First-principles data

According to DD-PBE0 on HSE06 geometries, a vacancy of O in hexagonal La2O3 [P-3m1] (charge -1, spin 1/2, on the O site with 6 La at a mean 2.73 Å, about C3v symmetry, nucleus: La with 6 O at 2.37 to 2.85 Å, 3.72 Å from the atom with the most spin, mean of 3 alike) (remark: hardly checked against measurements for such a metal; this charge is never the stable one; the defect's images may have set the spin's place; the orbital term is left out, and may be large; the isotropic part lacks core polarization) has an isotropic ¹³⁹La hyperfine coupling a of 12.2 MHz and an axial ¹³⁹La hyperfine coupling b (A∥ = a + 2b) of 6.14 MHz.

According to transition-state theory on optB88-vdW//r2SCAN+rVV10, the reaction Ru(dmbd)(CO)3 → C9H9O3Ru* + H* (by C-H scission; Ru(dmbd)(CO)3 = tricarbonyl(2,3-dimethylbutadiene)ruthenium) at a full inhibitor layer of trimethoxy(propyl)silane (bound by Si(nPr)(OMe)3 → SiC6H15O3* + ½ H2; 1.9 per nm²) on clean Ru(0001) surface (1.57 nm² supercell, gas pressure 10 Pa) (remark: not checked against measurements; an unconfirmed saddle; the inhibitors move aside, over an unknown barrier; with estimated vibrations) has a Arrhenius activation energy of the reaction from the adsorbed state (250 °C) of 1.50 eV, a log10 of the rate constant of the reaction from the adsorbed state in s⁻¹ (250 °C) of -2.7, a log10 of the reverse rate constant in s⁻¹ (250 °C) of 7.8 and a log10 of the reaction probability per collision (250 °C) of -15.8.